## cubic Y$_3$LaO$_6$ (space group Ia$\bar{3}$), temperature: 300
Boltzmann equation in PET-MAD, on a structure that the potential relaxed and DFT didn't results
coherence fraction κ$_C$/κ$_L$ at 300 K (MLIP, BTE): 9.44 %
Γ$_{4ph}$/Γ$_{total}$ of heat-carrying modes (300 K, BTE, ML potential): 2.3 %
MFP below which phonons contribute 50% of κ$_{lat}$ at 300 K (ML potential, BTE): 87.6 nm
MLIP lattice thermal conductivity in the a direction at 300 K from the phonon BTE: 6.82 W m⁻¹ K⁻¹
κ$_L$ along b at 300 K (BTE, MLIP): 6.82 W m⁻¹ K⁻¹
lattice thermal conductivity κ$_L$ in the c direction at 300 K from the phonon BTE with a machine learning interatomic potential: 6.82 W m⁻¹ K⁻¹

## KNaLiAs (space group R3m), temperature: 300
Boltzmann equation in PET-MAD, on a structure that the potential relaxed and DFT didn't results
coherence fraction κ$_C$/κ$_L$ at 300 K (MLIP, BTE): 5.74 %
Γ$_{4ph}$/Γ$_{total}$ of heat-carrying modes (300 K, BTE, ML potential): 23.7 %
MFP below which phonons contribute 50% of κ$_{lat}$ at 300 K (ML potential, BTE): 15.1 nm
MLIP lattice thermal conductivity in the a direction at 300 K from the phonon BTE: 2.00 W m⁻¹ K⁻¹
κ$_L$ along b at 300 K (BTE, MLIP): 2.00 W m⁻¹ K⁻¹
lattice thermal conductivity κ$_L$ in the c direction at 300 K from the phonon BTE with a machine learning interatomic potential: 0.82 W m⁻¹ K⁻¹

## tetragonal Al$_3$Sr$_2$O$_6$Te (space group I4/mmm), temperature: 300
Boltzmann equation in PET-MAD, on a structure that the potential relaxed and DFT didn't results
coherence fraction κ$_C$/κ$_L$ at 300 K (MLIP, BTE): 27.48 %
Γ$_{4ph}$/Γ$_{total}$ of heat-carrying modes (300 K, BTE, ML potential): 10.8 %
MFP below which phonons contribute 50% of κ$_{lat}$ at 300 K (ML potential, BTE): 2.7 nm
MLIP lattice thermal conductivity in the a direction at 300 K from the phonon BTE: 2.30 W m⁻¹ K⁻¹
κ$_L$ along b at 300 K (BTE, MLIP): 2.30 W m⁻¹ K⁻¹
lattice thermal conductivity κ$_L$ in the c direction at 300 K from the phonon BTE with a machine learning interatomic potential: 2.48 W m⁻¹ K⁻¹

## orthorhombic PbAl$_2$O$_4$ (lead aluminate) (space group Ama2), temperature: 300
Boltzmann equation in PET-MAD, on a structure that the potential relaxed and DFT didn't results
coherence fraction κ$_C$/κ$_L$ at 300 K (MLIP, BTE): 15.26 %
Γ$_{4ph}$/Γ$_{total}$ of heat-carrying modes (300 K, BTE, ML potential): 17.9 %
MFP below which phonons contribute 50% of κ$_{lat}$ at 300 K (ML potential, BTE): 2.9 nm
MLIP lattice thermal conductivity in the a direction at 300 K from the phonon BTE: 1.99 W m⁻¹ K⁻¹
κ$_L$ along b at 300 K (BTE, MLIP): 3.13 W m⁻¹ K⁻¹
lattice thermal conductivity κ$_L$ in the c direction at 300 K from the phonon BTE with a machine learning interatomic potential: 2.04 W m⁻¹ K⁻¹

## orthorhombic PdGd$_2$O$_4$ (space group Cmce), temperature: 300
Boltzmann equation in PET-OMat, on a structure that the potential relaxed and DFT didn't results
coherence fraction κ$_C$/κ$_L$ at 300 K (MLIP, BTE): 3.53 %
Γ$_{4ph}$/Γ$_{total}$ of heat-carrying modes (300 K, BTE, ML potential): 4.3 %
MFP below which phonons contribute 50% of κ$_{lat}$ at 300 K (ML potential, BTE): 35.3 nm
MLIP lattice thermal conductivity in the a direction at 300 K from the phonon BTE: 5.60 W m⁻¹ K⁻¹
κ$_L$ along b at 300 K (BTE, MLIP): 10.64 W m⁻¹ K⁻¹
lattice thermal conductivity κ$_L$ in the c direction at 300 K from the phonon BTE with a machine learning interatomic potential: 11.56 W m⁻¹ K⁻¹

## orthorhombic ScBa$_3$As$_3$ (space group Cmce), temperature: 300
Boltzmann equation in PET-MAD, on a structure that the potential relaxed and DFT didn't results
coherence fraction κ$_C$/κ$_L$ at 300 K (MLIP, BTE): 21.39 %
Γ$_{4ph}$/Γ$_{total}$ of heat-carrying modes (300 K, BTE, ML potential): 7.2 %
MFP below which phonons contribute 50% of κ$_{lat}$ at 300 K (ML potential, BTE): 20.9 nm
MLIP lattice thermal conductivity in the a direction at 300 K from the phonon BTE: 0.84 W m⁻¹ K⁻¹
κ$_L$ along b at 300 K (BTE, MLIP): 0.83 W m⁻¹ K⁻¹
lattice thermal conductivity κ$_L$ in the c direction at 300 K from the phonon BTE with a machine learning interatomic potential: 1.00 W m⁻¹ K⁻¹

## AlSb (space group F-43m), temperature: 300
Boltzmann equation in PET-MAD, on a structure that the potential relaxed and DFT didn't results
coherence fraction κ$_C$/κ$_L$ at 300 K (MLIP, BTE): 1.07 %
Γ$_{4ph}$/Γ$_{total}$ of heat-carrying modes (300 K, BTE, ML potential): 25.7 %
MFP below which phonons contribute 50% of κ$_{lat}$ at 300 K (ML potential, BTE): 309.5 nm
MLIP lattice thermal conductivity in the a direction at 300 K from the phonon BTE: 43.99 W m⁻¹ K⁻¹
κ$_L$ along b at 300 K (BTE, MLIP): 43.99 W m⁻¹ K⁻¹
lattice thermal conductivity κ$_L$ in the c direction at 300 K from the phonon BTE with a machine learning interatomic potential: 43.99 W m⁻¹ K⁻¹
observed: thermal conductivity = 0.57 W/(cm K) (cubic, 300 K), thermal conductivity = 0.56 W/(cm K) (zincblende, 300 K)

## Zn2Pt3O8 (space group R-3m), temperature: 300
Boltzmann equation in PET-MAD, on a structure that the potential relaxed and DFT didn't results
coherence fraction κ$_C$/κ$_L$ at 300 K (MLIP, BTE): 1.30 %
Γ$_{4ph}$/Γ$_{total}$ of heat-carrying modes (300 K, BTE, ML potential): 4.8 %
MFP below which phonons contribute 50% of κ$_{lat}$ at 300 K (ML potential, BTE): 153.8 nm
MLIP lattice thermal conductivity in the a direction at 300 K from the phonon BTE: 31.23 W m⁻¹ K⁻¹
κ$_L$ along b at 300 K (BTE, MLIP): 31.23 W m⁻¹ K⁻¹
lattice thermal conductivity κ$_L$ in the c direction at 300 K from the phonon BTE with a machine learning interatomic potential: 6.85 W m⁻¹ K⁻¹

## orthorhombic VCr$_2$CaO$_6$ (space group Cmc2$_1$), temperature: 300
Boltzmann equation in PET-OMat, on a structure that the potential relaxed and DFT didn't results
coherence fraction κ$_C$/κ$_L$ at 300 K (MLIP, BTE): 6.99 %
Γ$_{4ph}$/Γ$_{total}$ of heat-carrying modes (300 K, BTE, ML potential): 4.6 %
MFP below which phonons contribute 50% of κ$_{lat}$ at 300 K (ML potential, BTE): 14.1 nm
MLIP lattice thermal conductivity in the a direction at 300 K from the phonon BTE: 8.84 W m⁻¹ K⁻¹
κ$_L$ along b at 300 K (BTE, MLIP): 8.80 W m⁻¹ K⁻¹
lattice thermal conductivity κ$_L$ in the c direction at 300 K from the phonon BTE with a machine learning interatomic potential: 2.81 W m⁻¹ K⁻¹

## monoclinic Al$_4$GaP$_5$ (space group Cm), temperature: 300, grain: 20
Boltzmann equation in PET-MAD, on a structure that the potential relaxed and DFT didn't results
coherence fraction κ$_C$/κ$_L$ at 300 K (MLIP, BTE): 0.47 %
Γ$_{4ph}$/Γ$_{total}$ of heat-carrying modes (300 K, BTE, ML potential): 5.9 %
MFP below which phonons contribute 50% of κ$_{lat}$ at 300 K (ML potential, BTE): 332.5 nm
MLIP lattice thermal conductivity in the a direction at 300 K from the phonon BTE: 37.95 W m⁻¹ K⁻¹
κ$_L$ along b at 300 K (BTE, MLIP): 52.30 W m⁻¹ K⁻¹
lattice thermal conductivity κ$_L$ in the c direction at 300 K from the phonon BTE with a machine learning interatomic potential: 34.80 W m⁻¹ K⁻¹

## rhombohedral Ca$_2$BN$_2$Cl (space group R$\bar{3}$m), temperature: 300
Boltzmann equation in PET-MAD, on a structure that the potential relaxed and DFT didn't results
coherence fraction κ$_C$/κ$_L$ at 300 K (MLIP, BTE): 1.97 %
Γ$_{4ph}$/Γ$_{total}$ of heat-carrying modes (300 K, BTE, ML potential): 23.0 %
MFP below which phonons contribute 50% of κ$_{lat}$ at 300 K (ML potential, BTE): 15.8 nm
MLIP lattice thermal conductivity in the a direction at 300 K from the phonon BTE: 8.28 W m⁻¹ K⁻¹
κ$_L$ along b at 300 K (BTE, MLIP): 8.28 W m⁻¹ K⁻¹
lattice thermal conductivity κ$_L$ in the c direction at 300 K from the phonon BTE with a machine learning interatomic potential: 5.10 W m⁻¹ K⁻¹

## monoclinic SnZnCs$_2$Te$_4$ (space group C2/c), temperature: 300
Boltzmann equation in PET-MAD, on a structure that the potential relaxed and DFT didn't results
coherence fraction κ$_C$/κ$_L$ at 300 K (MLIP, BTE): 37.83 %
Γ$_{4ph}$/Γ$_{total}$ of heat-carrying modes (300 K, BTE, ML potential): 12.6 %
MFP below which phonons contribute 50% of κ$_{lat}$ at 300 K (ML potential, BTE): 14.4 nm
MLIP lattice thermal conductivity in the a direction at 300 K from the phonon BTE: 0.32 W m⁻¹ K⁻¹
κ$_L$ along b at 300 K (BTE, MLIP): 0.30 W m⁻¹ K⁻¹
lattice thermal conductivity κ$_L$ in the c direction at 300 K from the phonon BTE with a machine learning interatomic potential: 0.20 W m⁻¹ K⁻¹

## cubic Al$_3$GaAs$_4$ (space group P$\bar{4}$3m), temperature: 300
Boltzmann equation in PET-MAD, on a structure that the potential relaxed and DFT didn't results
coherence fraction κ$_C$/κ$_L$ at 300 K (MLIP, BTE): 1.00 %
Γ$_{4ph}$/Γ$_{total}$ of heat-carrying modes (300 K, BTE, ML potential): 13.0 %
MFP below which phonons contribute 50% of κ$_{lat}$ at 300 K (ML potential, BTE): 284.2 nm
MLIP lattice thermal conductivity in the a direction at 300 K from the phonon BTE: 44.16 W m⁻¹ K⁻¹
κ$_L$ along b at 300 K (BTE, MLIP): 44.16 W m⁻¹ K⁻¹
lattice thermal conductivity κ$_L$ in the c direction at 300 K from the phonon BTE with a machine learning interatomic potential: 44.16 W m⁻¹ K⁻¹

## ZnBeTe2 (space group I-42d), temperature: 300
Boltzmann equation in PET-MAD, on a structure that the potential relaxed and DFT didn't results
coherence fraction κ$_C$/κ$_L$ at 300 K (MLIP, BTE): 0.77 %
Γ$_{4ph}$/Γ$_{total}$ of heat-carrying modes (300 K, BTE, ML potential): 9.1 %
MFP below which phonons contribute 50% of κ$_{lat}$ at 300 K (ML potential, BTE): 290.3 nm
MLIP lattice thermal conductivity in the a direction at 300 K from the phonon BTE: 18.03 W m⁻¹ K⁻¹
κ$_L$ along b at 300 K (BTE, MLIP): 18.03 W m⁻¹ K⁻¹
lattice thermal conductivity κ$_L$ in the c direction at 300 K from the phonon BTE with a machine learning interatomic potential: 16.19 W m⁻¹ K⁻¹

## BeAlON (space group R3m), temperature: 300, grain: 20
Boltzmann equation in PET-MAD, on a structure that the potential relaxed and DFT didn't results
coherence fraction κ$_C$/κ$_L$ at 300 K (MLIP, BTE): 4.49 %
Γ$_{4ph}$/Γ$_{total}$ of heat-carrying modes (300 K, BTE, ML potential): 16.0 %
MFP below which phonons contribute 50% of κ$_{lat}$ at 300 K (ML potential, BTE): 17.4 nm
MLIP lattice thermal conductivity in the a direction at 300 K from the phonon BTE: 10.09 W m⁻¹ K⁻¹
κ$_L$ along b at 300 K (BTE, MLIP): 10.09 W m⁻¹ K⁻¹
lattice thermal conductivity κ$_L$ in the c direction at 300 K from the phonon BTE with a machine learning interatomic potential: 16.72 W m⁻¹ K⁻¹

## KGa3Al2SnP6 (space group P3m1), temperature: 300
Boltzmann equation in PET-MAD, on a structure that the potential relaxed and DFT didn't results
coherence fraction κ$_C$/κ$_L$ at 300 K (MLIP, BTE): 0.74 %
Γ$_{4ph}$/Γ$_{total}$ of heat-carrying modes (300 K, BTE, ML potential): 9.1 %
MFP below which phonons contribute 50% of κ$_{lat}$ at 300 K (ML potential, BTE): 52.5 nm
MLIP lattice thermal conductivity in the a direction at 300 K from the phonon BTE: 18.57 W m⁻¹ K⁻¹
κ$_L$ along b at 300 K (BTE, MLIP): 18.57 W m⁻¹ K⁻¹
lattice thermal conductivity κ$_L$ in the c direction at 300 K from the phonon BTE with a machine learning interatomic potential: 3.06 W m⁻¹ K⁻¹